First-principles data

With HSE06 (relaxed in HSE06) + transition-state theory with r²SCAN prefactors, we obtain for interstitial H in amorphous In-Zn oxide (In:Zn = 5:1) (174-atom sample no. 7) (remark: a learned potential made the glass; the activation energy is too high, to judge by measurements) an E_a from an Arrhenius fit of the defect diffusivity over 100–400 °C, charge state +1 of 1.06 eV and a log10 of the frequency factor D_0 for diffusion in cm²/s, charge +1, 100–400 °C of -2.5.

With r²SCAN + transition-state theory, we obtain for interstitial H in amorphous In-Ga-Zn oxide (In:Ga:Zn = 3:1:2) (168-atom sample no. 4) (remark: a learned potential made the glass; the activation energy is too high, to judge by measurements) an E_a from an Arrhenius fit of the defect diffusivity over 100–400 °C, charge state +1 of 1.09 eV and a log10 of the frequency factor D_0 for diffusion in cm²/s, charge +1, 100–400 °C of -1.6.

Calculations on amorphous indium gallium oxide (In:Ga = 2:1 in atomic ratio) with interstitial hydrogen (model 6 (180 atoms/cell)) with r²SCAN + transition-state theory (remark: a learned potential made the glass; the activation energy is too high, to judge by measurements) yield an E_a from an Arrhenius fit of the defect diffusivity over 100–400 °C, charge state +1 of 1.37 eV and a log10 of the frequency factor D_0 for diffusion in cm²/s, charge +1, 100–400 °C of -1.1.

With r²SCAN + transition-state theory, we obtain for missing oxygen atom in amorphous In-Ga oxide with an In-to-Ga atomic ratio of 1:2 (model 5 (180 atoms/cell)) (remark: a learned potential made the glass; not checked against measurements) an E_a from an Arrhenius fit of the defect diffusivity over 100–400 °C, charge state +2 of 0.85 eV and a log10 of the frequency factor D_0 for diffusion in cm²/s, charge +2, 100–400 °C of -2.8.

With HISS + transition-state theory with r²SCAN prefactors, we obtain for amorphous gallium zinc oxide (Ga:Zn = 1:1 in atomic ratio) with interstitial hydrogen (model 5 (162 atoms/cell)) (remark: a learned potential made the glass; the activation energy is too high, to judge by measurements) an E_a from an Arrhenius fit of the defect diffusivity over 100–400 °C, charge state +1 of 1.05 eV and a log10 of the frequency factor D_0 for diffusion in cm²/s, charge +1, 100–400 °C of -2.2.

Calculations on oxygen vacancy (V_O) in amorphous InGaZnO4 quenched at 3 K/ps (model 5 (168 atoms/cell)) with DD-PBE0 + transition-state theory with r²SCAN prefactors (remark: a learned potential made the glass; not checked against measurements) yield an E_a from an Arrhenius fit of the defect diffusivity over 100–400 °C, charge state +2 of 1.67 eV and a log10 of the frequency factor D_0 for diffusion in cm²/s, charge +2, 100–400 °C of -1.0.

Calculations on interstitial H in amorphous In-Zn oxide (In:Zn = 1:5) (150-atom sample no. 3) with r²SCAN + transition-state theory (remark: a learned potential made the glass; the activation energy is too high, to judge by measurements) yield an E_a from an Arrhenius fit of the defect diffusivity over 100–400 °C, charge state +1 of 1.11 eV and a log10 of the frequency factor D_0 for diffusion in cm²/s, charge +1, 100–400 °C of -1.4.

With HSE06 (relaxed in HSE06) + transition-state theory with r²SCAN prefactors, we obtain for H interstitial in 3:2:1 (In:Ga:Zn) amorphous In-Ga-Zn oxide (model 3 (174 atoms/cell)) (remark: a learned potential made the glass; the activation energy is too high, to judge by measurements) an E_a from an Arrhenius fit of the defect diffusivity over 100–400 °C, charge state +1 of 1.51 eV and a log10 of the frequency factor D_0 for diffusion in cm²/s, charge +1, 100–400 °C of 0.2.